Computed values

## Cu2HgSiS4 (I-42m)
PET-OMAD-S (machine-learned potential) results
bulk modulus: 81 GPa

## tetragonal Ba₂SrCaO₄ (P4/mmm, tetragonal)
SevenNet-0 (machine-learned potential) results
bulk modulus: 76 GPa